Calculations on CrF2 in P4_2/mnm (temperature: 300) with hybrid DFT (HSE06) yield a fractional four-phonon scattering rate Γ_4/Γ_tot of heat-carrying phonons at 300 K from the HSE06 Boltzmann transport equation (BTE) of 31.0 % and a Λ at κ_cum/κ_L = 0.5 (HSE06 phonon BTE, 300 K) of 10.8 nm.

With Boltzmann equation in PET-MAD, on a structure that the potential relaxed and DFT didn't, we obtain for BeZrN2 in I-42d (temperature: 300) a proportion of lattice thermal conductivity due to interband phonon tunnelling at 300 K (Boltzmann transport, machine-learned interatomic potential) of 5.40 %, a four-phonon scattering fraction for heat-carrying phonons at 300 K (BTE, MLIP) of 2.7 %, a phonon mean free path at which the normalized cumulative κ_L reaches 0.5 (BTE with an MLFF, T = 300 K) of 13.5 nm, a lattice thermal conductivity κ_a at 300 K (Boltzmann transport, ML potential) of 6.15 W/m·K, a κ_L along b at 300 K (BTE, MLIP) of 6.15 W/m·K and a lattice thermal conductivity along the c axis at 300 K (BTE, MLIP) of 5.54 W/m·K.

When BaSi2 (P-3m1) is measured, the superconducting temperature is 6.8 K (EuGe2 type, high-pressure-synthesised form). Calculations on trigonal BaSi2 in P-3m1 (spin-orbit: if heavy) with isotropic Eliashberg theory in r2SCAN yield a superconducting transition temperature from isotropic Eliashberg theory of 0.1 K.

Calculations on Na2Cd3SnO6 in P3_112 with DFT (r2SCAN) yield a V/N of 13 A^3/atom.

Calculations on BeCl2 in P4_2/nmc with hybrid DFT (HSE06) yield a computed min. direct gap of 6.62 eV.

With DFT (r2SCAN), we obtain for Li4YMg12Al12 in I-43m a formation energy of -0.1 eV atom⁻¹.

Calculations on Y2Pt2O7 in Fd-3m with hybrid DFT (HSE06) yield a formation energy of -2.1 eV atom⁻¹.

Calculations on BaYZrN3 in C2/c with HSEsol (remark: without LO-TO splitting) yield a highest-frequency Γ mode without LO–TO splitting of 739 cm-1.

With DFT (r2SCAN), we obtain for KSrLa3Te10 in I4mm a plasma energy (minimum over polarisation directions) of 0.12 eV, an E_p,mid/E_p,max of the three principal plasma energies of 1, an integrated solar absorptance A_sol of an optically flat surface of 46 %, a plasmonic FOM (−Re ε/Im ε) at 1064 nm of 2.95, a reflectivity R(λ = 1064 nm) of 69 % and an absolute reflectance anisotropy between polarizations at 1064 nm of 67 points.

With DFT (r2SCAN), we obtain for LiSi3B2 in Cm (spin-orbit: if heavy) a logarithmically averaged phonon energy ħω_log of 28.8 meV, a r2SCAN London penetration depth λ_L in the clean limit, including any SOC correction of 68 nm, a clean-limit coherence length (r2SCAN, with any SOC correction) of 41 nm, a relative width of the superconducting gap distribution on the Fermi surface in r2SCAN, with any spin-orbit coupling correction of 40 % and a λ_ep⟨(ħω)²⟩ in r²SCAN, including any correction for spin–orbit coupling of 1347 meV².

With r2SCAN, from the optical spectrum, we obtain for Sc17CO6N10 in C2/m a plasma frequency of the conduction electrons of 3.86 eV.

Calculations on LaOsGe3 in I4mm with r2SCAN+rVV10 yield a ρ of 9.11 g/cm³, an E_compound − E_competing phases of -57 meV/atom, an E_coh per atom of 5.57 eV atom⁻¹ and a DOS at the Fermi level of 0.38 per eV per atom.